Computed values

r2SCAN ΔSCF predicts that an O atom (neighbours Ga at 1.87 Å (which has 4 O), Ga at 2.02 Å (3 O), In at 2.10 Å (5 O), In at 2.34 Å (6 O); 2.65 Å from the defect) at an O vacancy holding two H (charge 0; as two H on metals; the missing O was bonded to 2 Ga; nearest metals Ga at 1.7 Å, Ga at 1.9 Å, Ga at 2.6 Å, In at 3.4 Å and In at 3.5 Å) in amorphous oxide of In and Ga in the atomic ratio 1:2 (remark: not checked against measurements; a learned potential made the glass; includes a lasting rearrangement of the glass) has a core-level O 1s binding-energy shift (relative to its element's mean in the defect-free film) of 0.58 eV.

LAK ΔSCF on r2SCAN geometries predicts that an O atom (neighbours In at 2.04 Å (which has 6 O), In at 2.08 Å (5 O), In at 2.23 Å (3 O); 2.43 Å from the defect) at an O vacancy with one H 2.8 Å away (charge -1; as H on metal; the missing O was bonded to 3 In; the metals nearest to the vacant site are In at 1.4 Å, Zn at 2.0 Å, Zn at 2.4 Å, In at 2.5 Å and Zn at 3.2 Å) in amorphous oxide of In and Zn in the atomic ratio 2:1 (remark: not checked against measurements; a learned potential made the glass; the structure isn't a minimum in HSE06; it may ionize in a larger cell; metals trap two of the electrons, and in HSE06 such forms are almost never as stable as charge +1; without the cell's charged background, about 0.2 eV higher per unit of positive charge) has a core-level O 1s binding-energy shift (relative to its element's mean in the defect-free film) of -0.19 eV.